the reaction Pt(CH3)3* → Pt(CH3)2* + CH3* on Si-terminated PtSi(011) (axes b < a < c); rev-vdW-DF2 (remark: this method puts whole depositions too far uphill; a pose with a barely broken bond is lower); ΔE_rxn (species adsorbed separately): -1.58 eV
hexagonal boron nitride, substitutional C impurity at the N site, at the measured lattice, charge 0, spin 1/2, about D3h symmetry, nucleus: B with 2 N at 1.44 Å and 1 C at 1.51 Å, 1.51 Å from the atom with the most spin, mean of 3 alike; HSE06 (remark: in a test radical the isotropic part was over 25% off the all-electron value); isotropic ¹¹B hyperfine coupling constant: -19.3 MHz; ¹¹B anisotropic hyperfine constant b (A∥ = a + 2b): -2.22 MHz
clean (100)-oriented TiN surface, MoOCl4 adsorbed on a full inhibitor layer of aniline (bound by aniline → C6H6N* + ½ H2; 4.5 per nm²), 1.78 nm² cell, gas at 10 Pa; transition-state theory on rev-vdW-DF2//r2SCAN+rVV10 (remark: not checked against measurements; its electronic state is in doubt; the adsorbed precursor is ionized, so this holds only at about one per cell; with estimated vibrations); log₁₀ of the equilibrium fractional surface coverage of the undissociated molecule at 400 °C, reactions excluded: -5.1
perovskite SrTiO3 with 1 Zn for Ti and 1 O vacancy in 8 formula units, lowest arrangement found, stress-free, space group Pm, pseudocubic axes a ≤ b ≤ c; LDA (remark: not checked against measurements); lattice constant a: 3.842 Å; b: 3.852 Å; unit-cell edge length c: 3.876 Å; volume per f.u.: 57.37 Å^3; average cation–anion–cation bond angle between linked octahedra: 170.4 deg; maximum lattice angle deviation from 90°: 0.1 deg
amorphous SiO₂ surface bearing 4.1 OH groups per nm², MoO2Cl2 adsorbed on a full inhibitor layer of (3-aminopropyl)triethoxysilane (bound by APTES + H* → SiC7H18NO2* + C2H6O; 1.4 per nm²), 1.45 nm² cell, gas at 10 Pa; transition-state theory on ωB97M-V//r2SCAN+rVV10 (remark: not checked against measurements; one patch of a glass that a learned potential made; the slab has a lower form; with estimated vibrations); log₁₀ of the equilibrium fractional surface coverage of the undissociated molecule at 400 °C, reactions excluded: -7.2
clean (010)-oriented NiSi surface (Pnma convention, b shorter than a and c), surface Si atom (bonded to 4 Ni and Si, and to O of the adsorbate; 0.2 Å above the adsorbate-free surface's top heavy atom; one of 3 alike) beside intact adsorbed RuO4, coverage 0.89 per nm²; r2SCAN+rVV10 (remark: the thin slab distorts; the surface is metastable, as it has a lower form; partly dissociated, with a bond stretched by over 18%; at best metastable, as a reacted form is lower); Si-Ni bond length (min): 2.24 Å; maximum Si–Ni bond length: 2.58 Å; interatomic distance between bonded Si atoms: 2.51 Å; r(Si_surf–O_ads): 1.62 Å
interstitial H at the metastable form of the coincidence interface of C54 TiSi2(001) with N-terminated wurtzite AlN(000-1), one solute atom per 0.79 nm², matched at 4:9 surface cells, rotated by 0.1°, AlN strained by 2.5% and 1.9%, with a the shortest axis and c the longest; r2SCAN (remark: this method missed its lab check; an idealized interface, with no sites tried inside the AlN; the clean interface may be only metastable; the conductor would break within itself first); effect of solute on work of separation, per solute atom, Rice-Wang (positive = cohesion-enhancing, negative = embrittling), TiSi₂-side fracture surface carrying the solute: -0.04 eV; segregation-induced change in W_sep per unit area (solute staying on the TiSi₂ fracture surface): -0.01 J m⁻²
aqueous HS₂O₃⁻ ion, singlet, protonated at S; ligand, in any protonation state: thiosulfate; ωB97M-V/SMD//B3LYP-D4 with no outer waters; q_IAO(most negative donor atom): -1.04 e; net atomic charge of the most positive H from IAO population analysis: 0.120 e